| formula | space group | theory | result |
|---|---|---|---|
| antiperovskite Fe3GaC | - | PET-OMat-S (machine-learned potential) | compression modulus 200 GPa |
| Ni4Ag5Sn3 | P3m1 | PBEsol | a 4.423 Å; c-axis lattice parameter 11.05 Å; mass per unit volume 10.03 g cm⁻³; average nearest-neighbor distance 2.619 Å |